Computed values

transition-state theory on RPBE//r2SCAN+rVV10 gives the reaction Ga(C2H5)3(g) + NH2* → NH(Ga(C2H5)2)* + C2H6(g) (exchange with a surface group; the two bonds swap partners) at a surface In atom on (0001) surface of InN, hydrogen-terminated away from the reaction site (H on three top atoms in four, a neighbouring In bears H, 1.30 nm² cell) (remark: not checked against measurements; a higher saddle may lie on the way; a lower path may exist; the saddle covers only a later part of the step; the surface rearranged as it relaxed) a log10 of the rate constant in s⁻¹ from the start of the path at 400 °C of 0.8, a log10 of the rate constant in s⁻¹ from the start of the path at 550 °C of 3.1 and a log10 of the rate constant in s⁻¹ from the start of the path at 700 °C of 4.6.

rev-vdW-DF2 gives an ordered monolayer of the thiol C12H26S (R-SH → RS* + ½ H2, R = dodecyl) on bare θ-TaN(0001), ending in Ta (4.48 molecules per nm², 1 per cell) (remark: this kind of calculation missed its lab check; such changes were mostly too negative) a work function change upon coating of -1.98 eV.

HSE06-D3(BJ) on r2SCAN+rVV10 geometries gives one HF molecule on a freestanding defect-free InSe single layer (remark: r2SCAN+rVV10 missed its lab check on the few such cases measured; bonds of the sheet break open; the molecule splits and forms again on the way; partly strain, at r2SCAN+rVV10's lattice constant) a ΔE (free gas → permeation TS) of 1.60 eV and a permeation barrier height E(TS) − E(physisorbed) of 1.77 eV.

r²SCAN gives an O atom (bonded to 1 Ga and 2 Zn; 2.37 Å from the defect) at an O vacancy holding one H (charge +1; as H on metal; the missing O was bonded to 2 Ga and 2 Zn; nearest metals Ga at 1.7 Å, Ga at 2.2 Å, Zn at 2.5 Å, Zn at 2.5 Å and Zn at 2.9 Å) in amorphous Ga-Zn oxide (Ga:Zn = 2:1) (remark: such values missed their lab check; a learned potential made the glass) an electric quadrupole coupling constant C_Q of the O-17 nucleus of 5.34 MHz and a quadrupolar asymmetry parameter ηQ of 0.17.

r2SCAN molecular dynamics gives one impact of a neutral 50 eV Ar atom on fluorinated monoclinic HfO₂(-111) surface with 18.3 F atoms per nm² (incident along the normal, aimed at a point 0.1 Å from the highest atom, which is F, on a line that passes 0.08 Å from F 1.8 Å above the top and 0.69 Å from Hf at the top, slab at 0 K, depths below the host's highest atom, negative above it) (remark: one trajectory, not a mean) an E_kin,proj(t = 63.2 fs) of 0.13 eV, an E_kin,proj(t = 104.9 fs) of 0.20 eV, an E_kin,proj(t = 145.1 fs) of 0.21 eV and an E_kin,proj(t = 187.1 fs) of 0.20 eV.

r2SCAN+rVV10 gives an orthorhombic (Pca2_1) HfO₂(001) ferroelectric capacitor with Mo(110) electrodes at zero bias (8 cation planes thick, bcc Mo strained to fit the film, abrupt single-domain model, polarization counted from cubic fluorite, with 1/2 H added for each outermost cation at its top interface, polarized away from the top interface) (remark: not checked against measurements) a top-contact Schottky barrier for electrons minus that of the stoichiometric contact of -0.12 eV.

rev-vdW-DF2 gives the band of the Si-O stretch of O bonded to Mo and Si (mixed with the symmetric Mo-O stretch of O bonded to Mo and Si; the higher in wavenumber of 2 such; one mode per cell) at the reacting site before the step O-H* + (O)2MoCl3* → (O)3MoCl2* + HCl (earlier: MoCl5 binds at O-H and loses Cl as HCl, then the grafted group loses Cl as HCl to another O-H) on amorphous SiO₂ with a surface OH density of 4.1 nm⁻² (1.5 nm² cell) (remark: one small patch, and a learned potential made the glass) a bond length averaged over the stretching bonds of 1.660 angstrom.

r²SCAN gives Ag₃Sn [Pmmn] (D0a structure, axes b < c < a, in shear on (010) along [100], other stresses relaxed) (remark: not checked against measurements) an engineering shear strain γm corresponding to the stress maximum of 12.1 %.

r²SCAN gives an O atom (bonded to 3 In and 1 Ga; 2.91 Å from the defect) (the lower in coupling of 2 such) at an O vacancy holding one H (charge +1; as H on metal; the missing O was bonded to 4 In; nearest metals In at 2.2 Å, In at 2.4 Å, In at 2.6 Å, In at 2.7 Å and Ga at 2.9 Å) in amorphous oxide of In and Ga in the atomic ratio 3:1 (remark: such values missed their lab check; a learned potential made the glass; the sign means little, as η is near 1) an electric quadrupole coupling constant C_Q of the O-17 nucleus of -3.04 MHz and a quadrupolar asymmetry parameter ηQ of 0.95.

r²SCAN predicts that an O atom (bonded to 1 Ga and 2 Zn; 3.55 Å from the defect) at interstitial H (charge +1; as a hydroxyl; nearest metals Ga at 2.4 Å, Zn at 2.6 Å, Ga at 2.7 Å, Zn at 2.9 Å and Ga at 3.1 Å) in amorphous Ga-Zn oxide (Ga:Zn = 1:1) (remark: such values missed their lab check; a learned potential made the glass) has an electric quadrupole coupling constant C_Q of the O-17 nucleus of 2.54 MHz and a quadrupolar asymmetry parameter ηQ of 0.45.

r2SCAN+rVV10 gives SF₆ adsorbed on the clean GaAs(110) surface (coverage 0.74 per nm², intact) (remark: at best metastable, as a reacted form is lower in r2SCAN+rVV10) a q_ads (Bader, net) of -0.05 e and an adsorption-induced vacuum level shift of -0.14 eV.

r2SCAN+rVV10//rev-vdW-DF2 predicts that CH₃OH* dissociation to CH₃* + OH* on Ru(10-15) with 1.2 chd/nm² preadsorbed (1.69 nm² cell, chd: 1,3-cyclohexadiene) (remark: the same calculation in rev-vdW-DF2 missed its lab check on clean surfaces' barriers) has an activation barrier relative to the adsorbed reactant of 1.54 eV, a reverse Ea relative to isolated adsorbed products of 2.92 eV and an ETS − E(gas-phase reactant) of 0.60 eV.